When Cd2Ga2Sn3 (P-1) is calculated with PET-OMAD-S (machine-learned potential) (remark: doubtful), the relative energy taking the P$\bar{1}$ atomic ordering with 50% unlike-species pairs as zero is -0.218 meV atom⁻¹.